Simulation summary

We ran r2SCAN (Freysoldt) on an isolated Sn impurity in HfO$_2$ at Δμ(O) = −3 eV and found that its thermal trap depth (1st electron) is 0.402 eV, its optical trap depth of the first electron is 1.54 eV, its U (correlation energy) is -0.255 eV and its binding energy E$_{bind}$ is 0.000 eV.